Calculations on a Ge/ZnSe₀.₈₁₂₅S₀.₁₈₇₅ heterostructure (substrate: GaAs(110)) with HSE06 + SOC yield a barrier height for holes going from the first layer to the second layer of 1.617 eV, a calculated E_g(first layer) of 0.711 eV and a calculated E_g(second layer) of 2.358 eV.
With HSE06 + SOC, we obtain for In0.1875Al0.75Ga0.0625N/In0.0625Al0.625Ga0.3125N on GaN(0001) (remark: this method failed a lab check: barrier for holes) a barrier height for holes going from the first layer to the second layer of 0.010 eV.
Calculations on a NaTaO₃/LaAlO₃ heterostructure (substrate: NaTaO₃(001)) with a dielectric-dependent hybrid + SOC yield a barrier height for holes going from the first layer to the second layer of -0.406 eV, a calculated E_g(first layer) of 4.481 eV and a calculated E_g(second layer) of 5.395 eV.
Calculations on a NaNb₀.₇₅Ta₀.₂₅O₃/KNbO₃ heterostructure (substrate: KNbO₃(001)) with a dielectric-dependent hybrid + SOC yield a barrier height for holes going from the first layer to the second layer of 0.011 eV, a calculated E_g(first layer) of 3.209 eV and a calculated E_g(second layer) of 2.889 eV.